DFT results

Formula, Symmetry, Functional, Volume [Å³ per atom]
Cs2PdCrS4, Fddd, r2SCAN+rVV10, 27.9
VBAsO, P4/nmm, r²SCAN, 13.7